## tellurium [P3₁21, trigonal]
mBJ results
theoretical widest gap near the Fermi level: 0.554 eV
theoretical gap between filled and empty levels: 0.554 eV
measured: band gap 0.33 eV (hexagonal)

## magnesium orthovanadate [Cmce, orthorhombic], Sb dopant on a Mg site (site 2 of 2), 1/6 substitution
hybrid DFT (HSE06) results
theoretical widest gap near the Fermi level: 1.769 eV
theoretical gap between filled and empty levels: 0.119 eV
net spin moment of the cell: 1 μB
largest spin moment on one atom: 0.462 μB
measured: undoped Mg3V2O8 (Cmce): optical gap 3.85 eV (fundamental absorption boundary, optical absorption)